Calculated properties

Task: estimate the r2SCAN result for CuBS2 (space group I-42d).
Answer: atomic volume 14 Å3/atom

Q: What does N12 give for Li4ZnCuAl2 (space group Cmmm)?
A: The atomic volume is 15 Å3/atom.

Q: What does r2SCAN+D3(BJ) give for Ba4Te3S (space group Pm-3m)?
A: The atomic volume is 41 Å3/atom.

Task: estimate the HSE03 result for MgHfAg4 (space group Cmmm) (at 6 GPa).
Answer: atomic volume 17 Å3/atom